DFT results

compound  space group  case  functional  remark  result
Ba₆Te₃SeS₂  C2/m, No. 12  Se monovacancy (V_Se)  r²SCAN+rVV10 with HSE06 band edges  further charges may be stable  transition level above valence band (+2/+1) 1.05 eV; transition level below conduction band (+2/+1) 1.30 eV; transition level above valence band (+1/0) 2.25 eV; transition level below conduction band (+1/0) 0.10 eV
CuGaTeS  Cc, No. 9  Te monovacancy (V_Te)  r²SCAN with HSE06 band edges  further charges may be stable  transition level above valence band (+2/0) 0.24 eV; transition level below conduction band (+2/0) 1.38 eV; transition level above valence band (0/-2) 1.13 eV; transition level below conduction band (0/-2) 0.50 eV
Sr₃TeS₂  Immm, No. 71  Sr-site La (La_Sr), atomic position 4i: 0, 0, 0.32  r²SCAN+rVV10 with HSE06 band edges  -  transition level above valence band (+1/0) 2.56 eV; transition level below conduction band (+1/0) 0.08 eV
monoclinic gallium oxide  -  Li–N defect pair (Li_Ga–N_O)  PBE0  -  transition level above valence band (+3/+2) 2.24 eV; transition level above valence band (+2/+1) 2.40 eV; transition level above valence band (+1/0) 2.66 eV; transition level above valence band (0/-2) 2.97 eV; transition level above valence band (-2/-3) 4.19 eV
magnesium cyanamide  R3̄m, No. 166  N-site O (O_N)  DD-RSH-CAM  further charges may be stable  transition level above valence band (+1/-1) 4.10 eV; transition level below conduction band (+1/-1) 2.63 eV; transition level above valence band (-1/-2) 5.57 eV; transition level below conduction band (-1/-2) 1.17 eV; transition level above valence band (-2/-3) 5.99 eV; transition level below conduction band (-2/-3) 0.75 eV
Ca2SiB2O7  P-421m  La on Ca's site  r²SCAN with HSE06 band edges  -  transition level above valence band (+1/-1) 6.18 eV; transition level below conduction band (+1/-1) 1.54 eV; transition level above valence band (-1/-3) 6.84 eV; transition level below conduction band (-1/-3) 0.88 eV
periclase (magnesium oxide)  -  Li–Sc defect pair (Li_Mg–Sc_Mg)  HSE06  -  transition level above valence band (+1/0) 0.02 eV; transition level below conduction band (+1/0) 6.52 eV
ZnGaAsS  R3m, No. 160  As-site O (O_As)  r²SCAN with HSE06 band edges  -  transition level above valence band (+1/-1) 1.36 eV; transition level below conduction band (+1/-1) 0.56 eV